DFT results

| crystal | space group | case | theory | remark | result |
|---|---|---|---|---|---|
| a-InGaZnO (In:Ga:Zn = 3:1:1) | - | In atom (bonded to 5 O; 2.90 Å from the defect) at interstitial H (charge +1; as a hydroxyl; nearest metals In at 2.6 Å, In at 2.7 Å, Zn at 2.9 Å, In at 2.9 Å and In at 3.1 Å) | r2SCAN | such values missed their lab check, which had only other elements; a learned potential made the glass; the sign means little, as η is near 1 | ¹¹⁵In quadrupolar coupling constant C_Q 72 MHz; EFG asymmetry parameter η 0.99 |
| monoclinic As2Se3 | P21/c | Zr on As's site, on the 4e site with 3 Se neighbours at a mean 2.42 Å | DD-RSH-CAM | this charge state isn't settled | dNN(Zr–Se) at q = -2 2.63 Å; magnitude of the Zr displacement from its lattice site for defect charge -2 0.71 Å |
| clean anatase TiO2(101) | - | ligand transfer O* + SO2Cl2 → O-SO2Cl* + Cl*, which hands Cl to a top Ti atom (originally bonded to 5 O), 1.55 nm² surface cell | rev-vdW-DF2//r2SCAN+rVV10 | not checked against measurements | ΔE_ads before reaction (negative if bound) -0.52 eV; ΔE from the separated reactants to the product -1.24 eV; reaction energy from the separated reactants to the product, at the best site found -1.54 eV |
| freestanding (112)-oriented tetragonal Hf0.5Zr0.5O2 (P42/nmc) thin film with a thickness of 8 cation layers | - | indexed on a 3.6 × 3.6 × 5.2 Å cell, Hf and Zr in alternate planes, with 1 × (3 O replaced by 2 N) on each face per 37 Å² cell | r2SCAN+rVV10 | not checked against measurements; it may have no barrier to the lower form; only metastable | average Bader charge on the cations of cation plane 1, counting from the surface of higher vacuum energy 2.44 e; average Bader charge on the cations of cation plane 2, counting from the surface of higher vacuum energy 2.58 e; average Bader charge on the cations of cation plane 3, counting from the surface of higher vacuum energy 2.66 e; average Bader charge on the cations of cation plane 4, counting from the surface of higher vacuum energy 2.67 e; average Bader charge on the cations of cation plane 5, counting from the surface of higher vacuum energy 2.67 e; average Bader charge on the cations of cation plane 6, counting from the surface of higher vacuum energy 2.66 e |
| As dangling bond (backed by one Al, one Ga and one In) with added Cl near the interface of Al2O3 on As-terminated In0.5Ga0.5As(001) | - | interface 2: In0.5Ga0.5As(001)/Al2O3, lower In0.5Ga0.5As face, As termination, 0.8 Å into In0.5Ga0.5As | r2SCAN | one site in one model; one charge is only metastable; a lower structure may be missing; the passivant doesn't stay bonded at the defect; the defect moves or rebonds away from this site; a nearby site is lower; a lower state of another sort isn't counted; the same calculation in HSE06 missed its lab check | 0/-1 CTL relative to the In0.5Ga0.5As VBM -0.47 eV |
| gaseous AlH(OMe)2 | - | name: hydridodimethoxoaluminium | binary-encounter-Bethe (BEB) theory on Hartree-Fock orbitals with an ωB97M-V threshold | not checked against measurements | peak electron-impact total ionization cross section (TICS) 11.4 Å²; electron impact energy at maximum σ_ion 81 eV |
| hydroxylated α-Al2O3(0001) (15.3 bridging OH/nm²) | - | S atom (bonded to O of the surface; accepting 2 H bonds from O) of adsorbed atomic S, adsorbed at a surface density of 0.73 × 10¹⁴ per cm² | r2SCAN+rVV10 | - | bond length between adsorbate S and surface O 1.79 Å; minimum H···A hydrogen-bond distance with this atom as acceptor A and O as donor 2.32 Å; vertical position with respect to the top non-H surface atom prior to adsorption 1.8 Å |
| gaseous Si(CF3)3⁺ | - | singlet, rearranged, cation of: tris(trifluoromethyl)silicon | ωB97X-D3(BJ) | - | shortest Si–C distance 1.929 Å |